Computed values

LDA run on trigonal ordered Sn0.25Si0.25Ge0.5 (space group #156), (0001) plane strained biaxially by +2% finished: total DOS at the Fermi energy = 0.070 states/eV per atom, E_strain = 8.806 meV per atom, ⟨σ∥⟩ (tension positive) = 2.876 GPa